Computed values

Crystal, Symmetry, Method, Remark, Formation energy [eV per atom]
yttrium scandium indium telluride (YSc2In3Te6), C2/m, DFT (PBEsol), -, -0.87
C2 Sb1 V4 Zn1, P-6m2, hybrid DFT (HSE06), doubtful: it includes the strain energy of another functional's geometry, -0.37
Mo-Co-Pt compound MoCoPt2, Cmcm, DFT (r2SCAN), -, -0.18
Al3 Ga1 P3 Sb1, Amm2, DFT (PBEsol), -, -0.35
Al1 As2 In2 N1, Cm, DFT (PBEsol), -, -0.23
Ta2MoVS8, Pmm2, rVV10, -, -1.06
La2 Na1 O5 S1 Ta1, Pc, BEEF-vdW, doubtful: it includes the strain energy of another functional's geometry, -2.90
lithium lead fluoride (Li2PbF6), P-31m, hybrid DFT (HSE06), -, -2.50
S2 Se1 Y2, C2/c, r2SCAN+SOC, -, -2.35
Ag2BiAsO6, C2, DFT (r2SCAN), -, -0.80
La2 P1 Se1, P4/mmm, PET-OMat-S (machine-learned potential), -, -1.84
sodium indium sulfide (NaInS2), R-3m, PBEsol+D3(BJ), -, -1.06
Pt-Pd-Al compound PtPdAl2, Fm-3m, r2SCAN-L, -, -0.88
B1 In3 N4, P-43m, DFT-LDA, doubtful: it includes the strain energy of another functional's geometry, -0.22
CsBeBr3, Cmc21, PBEsol+D3(BJ), doubtful: it includes the strain energy of another functional's geometry, -1.63
La-Y-Pt compound LaYPt2, Amm2, BEEF-vdW, -, -1.21